{"compound": "reaction Rh(hfac)(CO)2* + O* → Rh(hfac)(CO)* + CO2* on Rh(211) precovered with 5.6 O per nm²", "system": "1.78 nm² cell, hfac: hexafluoroacetylacetonate", "method": "rev-vdW-DF2", "remark": "the barrier may be too high, as the path starts above the reactants' lowest state; the barrier may be too low, as DFT didn't follow the whole path", "dTS(Rh-C), breaking bond [Å]": 2.00, "dTS(C-O), forming bond [Å]": 1.66, "absolute value of the transition-state imaginary frequency, frozen slab [cm^-1]": 343, "net adsorbate charge at the transition state from Bader analysis [e]": -1.09, "zero-point energy correction to the forward activation energy [eV]": -0.07}